DFT results

1. bare TiN(100) versus amorphous HfO2 with 6.7 OH per nm², initial uptake of MoO2Cl2 after the inhibitor pyridine (100 Pa; a full layer wherever it stays), under 10 Pa of precursor: transition-state theory on r2SCAN+rVV10 (no better than guessing on published processes) (remark: this method missed its lab check on sticking probabilities; first steps on ideal surfaces, not a film's selectivity; one patch of a glass that a learned potential made; the limits are for a further step that takes 1 s or no time; this approach missed its lab check on selectivity; uptake on TiN(100) is rough) lower bound of log10 of the TiN(100)-to-HfO2 uptake-rate ratio at 400 °C -4.3, lower bound of log10 of the TiN(100)-to-HfO2 uptake-rate ratio at 550 °C -6.8, upper limit of the common logarithm of the ratio of the uptake rate on the (100) surface of TiN to that on HfO2 at 400 °C -0.8, upper limit of the common logarithm of the ratio of the uptake rate on the (100) surface of TiN to that on HfO2 at 550 °C -1.4